Calculated properties

r2SCAN run on Ti3Ta3C4N2 in P-3m1, (01-14) surface finished: work function φ = 3.35 eV
r2SCAN run on B₁₆CaCrDy₃Mn₃ in No. 6 (remark: 4f moments left out) finished: maximum local moment m_max = 2.07 Bohr magnetons